Simulation summary

DFT-r2SCAN gives Cd3Hg2ZnS6 (P3m1) a cell parameter a of 4.105 Å and a unit-cell edge length c of 20.25 Å.

DFT-r2SCAN gives PdSb5Ti10 (C2) a cell parameter a of 11.74 Å, a unit-cell parameter b of 10.49 Å and a unit-cell edge length c of 5.266 Å.

DFT-PBEsol predicts that a (101) surface slab of HfSiTi (approximately 10 Å thick, indexed in the unit cell of the ordered structure) has a cell parameter a of 3.724 Å, a unit-cell parameter b of 8.140 Å, a mean nearest-neighbour distance of 2.632 Å and a vertical distance between the top and bottom atoms of 8.563 Å.

DFT-r2SCAN predicts that a Mo-for-Ga substitution in SC16 AsGa (1/16 substitution) has a cell parameter a of 6.965 Å, a doped-site bond distance d_avg, averaged over the 4 nearest neighbours of 2.530 Å and a ΔV/V (per-atom volumes) of 0.148 %.

DFT-r2SCAN gives a S-for-Te substitution (8-fold site) in Co2Te2Y7 (Imm2) (1/6 substitution) a cell parameter a of 3.856 Å, a unit-cell parameter b of 15.56 Å, a unit-cell edge length c of 9.481 Å, a doped-site bond distance d_avg, averaged over the 8 nearest neighbours of 3.073 Å and a ΔV/V (per-atom volumes) of -1.802 %.

DFT-PBEsol predicts that CRh3Sm (R-3m) has a cell parameter a of 5.868 Å and a unit-cell edge length c of 7.185 Å.

DFT-r2SCAN predicts that a Na-for-Al substitution in purple plague (Al2Au) (12.5% Na doping) has a cell parameter a of 6.086 Å, a doped-site bond distance d_avg, averaged over the 4 nearest neighbours of 2.740 Å and a ΔV/V (per-atom volumes) of 3.824 %.

DFT-r2SCAN gives a Cd-for-Al substitution in AlAs2Ti6 (P-62m) (16.7% Cd doping) a cell parameter a of 6.875 Å, a unit-cell edge length c of 3.611 Å, a doped-site bond distance d_avg, averaged over the 9 nearest neighbours of 2.685 Å and a ΔV/V (per-atom volumes) of 0.542 %.

DFT-r2SCAN gives As4BeCdGe2 (I-4) a cell parameter a of 5.661 Å and a unit-cell edge length c of 11.20 Å.

rVV10 gives a Fe-for-W substitution (site 2 of 3) in Se6TaTe2W3 (Pmm2) (1/6 substitution) a cell parameter a of 3.463 Å, a unit-cell parameter b of 13.31 Å, a unit-cell edge length c of 6.005 Å, a doped-site bond distance d_avg, averaged over the 6 nearest neighbours of 2.541 Å and a ΔV/V (per-atom volumes) of -0.204 %.

DFT-r2SCAN predicts that an Al-for-Ge substitution (site 4 of 5) in Ge5SnTe6 (Cm) (1/15 substitution) has a cell parameter a of 7.817 Å, a unit-cell parameter b of 4.229 Å, a unit-cell edge length c of 20.86 Å, a doped-site bond distance d_avg, averaged over the 6 nearest neighbours of 2.955 Å and a ΔV/V (per-atom volumes) of -0.764 %.

DFT-PBEsol predicts that Pd substituting for Cu (next to 3 Co, 6 Cu and 3 Ru) in Ru3Co7Cu4 (P3m1) (8.33% Pd) has a cell parameter a of 2.563 Å, a unit-cell edge length c of 28.48 Å, a doped-site bond distance d_avg, averaged over the 12 nearest neighbours of 2.601 Å and a ΔV/V (per-atom volumes) of 0.698 %.

DFT-r2SCAN gives Sb substituting for P (site 3 of 4) in In4Al3P4As3 (Cm) (1 in 12) a cell parameter a of 7.145 Å, a unit-cell parameter b of 4.125 Å, a unit-cell edge length c of 23.74 Å, a doped-site bond distance d_avg, averaged over the 4 nearest neighbours of 2.698 Å and a ΔV/V (per-atom volumes) of 1.603 %.

DFT-r2SCAN gives a Co-for-Cu substitution in CrCu2GaO4 (C2/m) (1/8 substitution) a cell parameter a of 5.115 Å, a unit-cell parameter b of 2.975 Å, a unit-cell edge length c of 11.44 Å, a doped-site bond distance d_avg, averaged over the 2 nearest neighbours of 1.851 Å and a ΔV/V (per-atom volumes) of 0.183 %.

rVV10 predicts that UO2F2 (R-3m) has a cell parameter a of 4.259 Å and a unit-cell edge length c of 14.87 Å. In the lab, it shows a = 4.21, c = 15.72 Å.

DFT-r2SCAN gives HgZnS2 (Pna21) a cell parameter a of 6.877 Å, a unit-cell parameter b of 8.000 Å and a unit-cell edge length c of 6.548 Å.